Simulation summary

Task: estimate the r²SCAN ΔSCF on r²SCAN+rVV10 geometries result for a surface Ir atom (bonded to 9 Ir, and to C of the adsorbate; 0.1 Å above the adsorbate-free surface's top heavy atom) beside reacted AlHMe2 (split into CH3Al (on Ir), H (on Ir) and CH3 (on Ir)) on adsorbate-free Ir(111) (adsorbed at a surface density of 0.98 × 10¹⁴ per cm²) (remark: its lab check passed, but had no case like this; other products may be lower).
Answer: Ir 4f7/2 core-level binding energy (CLBE, Fermi-level reference, aligned to one measured peak) 60.50 eV, EB(Ir 4f7/2) − EB(substrate Ir 4f7/2) -0.31 eV, initial-state contribution to the Ir 4f7/2 core-level shift relative to the substrate peak -0.41 eV and relaxation contribution to the Ir 4f7/2 chemical shift with respect to the substrate peak 0.10 eV